Calculated properties

| compound | space group | case | method | ΔEf [eV] |
|---|---|---|---|---|
| Ti3NbIn2N2 | P3m1 | neutral In vacancy defect, In-rich growth conditions | LDA | 1.69 |
| CaPt2AlSi | P4/nmm | neutral Al vacancy defect, Al-rich growth conditions | r²SCAN | 2.28 |
| CaZrV2O8 | I-4m2 | neutral O vacancy, O-rich | r²SCAN | 5.02 |
| Ag2CuGeSe4 | I-42m | neutral Ag vacancy defect, Ag-rich growth conditions | r2SCAN+rVV10 | 0.60 |
| Gd2PdAl3 | P21/m | neutral Pd vacancy defect, Pd-rich growth conditions | r²SCAN | 2.73 |
| MgHf2N3 | Pnma | neutral N vacancy, N-rich | r²SCAN | 4.31 |
| Tm4SnSe3 | I4/mmm | neutral Se vacancy defect, Se-rich growth conditions | r²SCAN | 4.63 |
| CaY3Ti4O12 | Pm | neutral O vacancy, O-rich | r²SCAN | 6.44 |
| Ni5O6 | C2/m | neutral O vacancy, O-rich | r²SCAN | 2.73 |
| Nd4NiGa18 | I4/mmm | neutral Ni vacancy defect, Ni-rich growth conditions | r²SCAN | 1.74 |
| ZnNi9O10 | P-1 | neutral Ni vacancy defect, Ni-rich growth conditions | r2SCAN+U | 3.56 |
| InSn2I5 | I4/mcm | neutral I vacancy defect, I-rich growth conditions | r2SCAN+rVV10 | 1.73 |